- La4 Ru2 Zn1 (space group R-3m): DFT-r2SCAN n(La 5d) per atom summed over filled states 2.2, DOS-weighted average of E − EF over occupied La 5d states -1.76 eV, n(La 4f) per atom summed over filled states 0.2, DOS-weighted average of E − EF over occupied La 4f states -1.63 eV, n(Ru 4d) per atom summed over filled states 7.5, DOS-weighted average of E − EF over occupied Ru 4d states -1.90 eV
- Ca2 Ni1 O6 Ta1 (space group P21/m): r2SCAN+U n(Ni 3d) per atom summed over filled states 8.1, DOS-weighted average of E − EF over occupied Ni 3d states -3.26 eV, n(Ta 5d) per atom summed over filled states 2.4, DOS-weighted average of E − EF over occupied Ta 5d states -4.35 eV, n(O 2p) per atom summed over filled states 5.1, DOS-weighted average of E − EF over occupied O 2p states -2.67 eV
- Ir3 Mg2 Nb2 (space group R-3m): DFT-r2SCAN n(Nb 4d) per atom summed over filled states 4.2, DOS-weighted average of E − EF over occupied Nb 4d states -3.43 eV, n(Ir 5d) per atom summed over filled states 8.0, DOS-weighted average of E − EF over occupied Ir 5d states -3.42 eV
- Ba1 Bi1 O6 Sb1 (space group P-31c): DFT-r2SCAN n(Sb 5s) per atom summed over filled states 0.7, band center ε_5s − E_VBM of occupied Sb states -7.01 eV, n(Sb 5p) per atom summed over filled states 1.0, band center ε_5p − E_VBM of occupied Sb states -3.68 eV, n(O 2p) per atom summed over filled states 5.0, band center ε_2p − E_VBM of occupied O states -1.56 eV
- Eu1 I1 K2 O6 (space group Fm-3m): DFT-r2SCAN n(I 5p) per atom summed over filled states 1.4, band center ε_5p − E_VBM of occupied I states -6.06 eV, n(O 2p) per atom summed over filled states 5.0, band center ε_2p − E_VBM of occupied O states -2.16 eV
- Br4 Nb1 (space group C2/m): r2SCAN+rVV10 n(Nb 4d) per atom summed over filled states 3.8, n(Br 4p) per atom summed over filled states 5.2, band center ε_4p − E_VBM of occupied Br states -2.58 eV
- In2 S2 Se1 Si1 (space group P-1): r2SCAN+rVV10 n(S 3p) per atom summed over filled states 4.6, band center ε_3p − E_VBM of occupied S states -3.70 eV
- Fe1 Pr1 Si1 (space group P4/nmm): DFT-r2SCAN n(Pr 5d) per atom summed over filled states 2.4, DOS-weighted average of E − EF over occupied Pr 5d states -2.09 eV, n(Fe 3d) per atom summed over filled states 6.8, DOS-weighted average of E − EF over occupied Fe 3d states -2.55 eV, n(Si 3p) per atom summed over filled states 3.1, DOS-weighted average of E − EF over occupied Si 3p states -2.86 eV
- Sr2CaAg6 (space group P6/mmm): DFT-r2SCAN n(Ag 4d) per atom summed over filled states 9.9, DOS-weighted average of E − EF over occupied Ag 4d states -4.92 eV
- Ge2 Pt1 Rh1 Zn4 (space group P-6m2): DFT-r2SCAN n(Rh 4d) per atom summed over filled states 8.6, DOS-weighted average of E − EF over occupied Rh 4d states -3.26 eV, n(Pt 5d) per atom summed over filled states 9.1, DOS-weighted average of E − EF over occupied Pt 5d states -4.65 eV, n(Zn 3d) per atom summed over filled states 10, DOS-weighted average of E − EF over occupied Zn 3d states -7.86 eV
- C18H6Mn3O12 (space group P21/c): r2SCAN+rVV10 n(O 2p) per atom summed over filled states 4.7, band center ε_2p − E_VBM of occupied O states -5.37 eV
- Au1 Mo1 V14 (space group P4/mmm): DFT-r2SCAN n(V 3d) per atom summed over filled states 4.0, DOS-weighted average of E − EF over occupied V 3d states -1.44 eV, n(Mo 4d) per atom summed over filled states 5.5, DOS-weighted average of E − EF over occupied Mo 4d states -2.32 eV, n(Au 5d) per atom summed over filled states 9.4, DOS-weighted average of E − EF over occupied Au 5d states -6.02 eV
- La3 Ni4 Zn7 (space group C2/m): DFT-r2SCAN n(Zn 3d) per atom summed over filled states 10, DOS-weighted average of E − EF over occupied Zn 3d states -7.38 eV
- F6 Ga1 Rb2 Tl1 (space group Fm-3m): DFT-r2SCAN n(Rb 4p) per atom summed over filled states 6.0, band center ε_4p − E_VBM of occupied Rb states -9.28 eV, n(Tl 6s) per atom summed over filled states 1.8, band center ε_6s − E_VBM of occupied Tl states -1.97 eV, n(Tl 6p) per atom summed over filled states 0.4, band center ε_6p − E_VBM of occupied Tl states -3.93 eV
- Au1 P2 Sc6 Se3 (space group C2/m): DFT-r2SCAN n(Se 4p) per atom summed over filled states 4.8, DOS-weighted average of E − EF over occupied Se 4p states -4.65 eV
- H1 O3 P1 Tl1 (space group P21/c): DFT-r2SCAN n(P 3p) per atom summed over filled states 1.6, band center ε_3p − E_VBM of occupied P states -5.65 eV, n(O 2p) per atom summed over filled states 5.0, band center ε_2p − E_VBM of occupied O states -3.41 eV
- Cr3 I7 Se1 (space group P3m1): r2SCAN+U+rVV10 n(Cr 3d) per atom summed over filled states 4.7, band center ε_3d − E_VBM of occupied Cr states -2.51 eV, n(Se 4p) per atom summed over filled states 4.5, band center ε_4p − E_VBM of occupied Se states -2.28 eV, n(I 5p) per atom summed over filled states 5.3, band center ε_5p − E_VBM of occupied I states -2.27 eV
- Al1 Bi2 Ga1 O6 (space group P21/c): DFT-r2SCAN n(Bi 6s) per atom summed over filled states 1.8, band center ε_6s − E_VBM of occupied Bi states -8.47 eV, n(Bi 6p) per atom summed over filled states 1.2, band center ε_6p − E_VBM of occupied Bi states -4.13 eV, n(Ga 4s) per atom summed over filled states 0.5, band center ε_4s − E_VBM of occupied Ga states -6.88 eV
- ordered LaGe0.5Si1.5 (space group Imm2): DFT-r2SCAN n(Ge 4p) per atom summed over filled states 2.8, DOS-weighted average of E − EF over occupied Ge 4p states -3.70 eV, n(Si 3p) per atom summed over filled states 2.7, DOS-weighted average of E − EF over occupied Si 3p states -3.76 eV
- Ta1 V5 (space group P63/mmc): DFT-r2SCAN n(Ta 5d) per atom summed over filled states 4.1, DOS-weighted average of E − EF over occupied Ta 5d states -1.50 eV, n(V 3d) per atom summed over filled states 4.0, DOS-weighted average of E − EF over occupied V 3d states -1.21 eV
- Ca1 Ga1 Rh2 Y1 (space group Imm2): DFT-r2SCAN n(Ga 4p) per atom summed over filled states 2.3, DOS-weighted average of E − EF over occupied Ga 4p states -2.95 eV
- Nb1 Rh1 Te4 (space group Pmn21): r2SCAN+rVV10 n(Te 5p) per atom summed over filled states 4.1, DOS-weighted average of E − EF over occupied Te 5p states -3.33 eV
- Zn3Ga7 (space group C2/m): DFT-r2SCAN n(Zn 3d) per atom summed over filled states 9.9, DOS-weighted average of E − EF over occupied Zn 3d states -7.79 eV, n(Ga 4s) per atom summed over filled states 1.3, DOS-weighted average of E − EF over occupied Ga 4s states -5.81 eV, n(Ga 4p) per atom summed over filled states 2.2, DOS-weighted average of E − EF over occupied Ga 4p states -4.10 eV
- Rh2 Sc3 Si4 (space group Pnma): DFT-r2SCAN n(Sc 3d) per atom summed over filled states 1.9, DOS-weighted average of E − EF over occupied Sc 3d states -2.11 eV, n(Rh 4d) per atom summed over filled states 8.4, DOS-weighted average of E − EF over occupied Rh 4d states -3.32 eV, n(Si 3p) per atom summed over filled states 3.0, DOS-weighted average of E − EF over occupied Si 3p states -3.58 eV
- Au1 La2 Sn1 (space group P21/m): DFT-r2SCAN n(Sn 5s) per atom summed over filled states 1.4, DOS-weighted average of E − EF over occupied Sn 5s states -7.17 eV, n(Sn 5p) per atom summed over filled states 3.1, DOS-weighted average of E − EF over occupied Sn 5p states -1.70 eV
- PdMo6Te6 (space group C2): r2SCAN+rVV10 n(Pd 4d) per atom summed over filled states 9.3, DOS-weighted average of E − EF over occupied Pd 4d states -2.74 eV, n(Mo 4d) per atom summed over filled states 5.2, DOS-weighted average of E − EF over occupied Mo 4d states -2.43 eV, n(Te 5s) per atom summed over filled states 1.8, DOS-weighted average of E − EF over occupied Te 5s states -11.37 eV
- Co3 Pt1 Sc2 (space group R-3m): DFT-r2SCAN n(Sc 3d) per atom summed over filled states 1.9, DOS-weighted average of E − EF over occupied Sc 3d states -2.43 eV, n(Co 3d) per atom summed over filled states 7.8, DOS-weighted average of E − EF over occupied Co 3d states -2.49 eV, n(Pt 5d) per atom summed over filled states 9.0, DOS-weighted average of E − EF over occupied Pt 5d states -4.20 eV
- Ni2 O24 P6 V3 W1 (space group P1): r2SCAN+U n(Ni 3d) per atom summed over filled states 8.2, band center ε_3d − E_VBM of occupied Ni states -4.82 eV, n(V 3d) per atom summed over filled states 3.1, band center ε_3d − E_VBM of occupied V states -2.44 eV, n(W 5d) per atom summed over filled states 3.3, band center ε_5d − E_VBM of occupied W states -6.04 eV
- Cu2HgIn2S5 (space group Cm): DFT-r2SCAN n(Cu 3d) per atom summed over filled states 9.7, DOS-weighted average of E − EF over occupied Cu 3d states -1.85 eV, n(Hg 5d) per atom summed over filled states 9.9, DOS-weighted average of E − EF over occupied Hg 5d states -7.45 eV, n(In 5s) per atom summed over filled states 1.0, DOS-weighted average of E − EF over occupied In 5s states -7.40 eV
- Hf1 Te1 (space group I41md): DFT-r2SCAN n(Hf 5d) per atom summed over filled states 3.4, DOS-weighted average of E − EF over occupied Hf 5d states -3.07 eV, n(Te 5s) per atom summed over filled states 1.6, DOS-weighted average of E − EF over occupied Te 5s states -13.30 eV, n(Te 5p) per atom summed over filled states 4.2, DOS-weighted average of E − EF over occupied Te 5p states -5.05 eV
- Mn1 Ru5 Ti6 (space group Immm): DFT-r2SCAN n(Ti 3d) per atom summed over filled states 2.8, DOS-weighted average of E − EF over occupied Ti 3d states -2.32 eV, n(Mn 3d) per atom summed over filled states 6.0, DOS-weighted average of E − EF over occupied Mn 3d states -1.23 eV, n(Ru 4d) per atom summed over filled states 7.4, DOS-weighted average of E − EF over occupied Ru 4d states -2.77 eV
- C16H16O5 (space group P21): r2SCAN+rVV10 n(C 2p) per atom summed over filled states 2.7, band center ε_2p − E_VBM of occupied C states -5.55 eV, n(H 1s) per atom summed over filled states 0.6, band center ε_1s − E_VBM of occupied H states -6.12 eV, n(O 2p) per atom summed over filled states 4.5, band center ε_2p − E_VBM of occupied O states -5.35 eV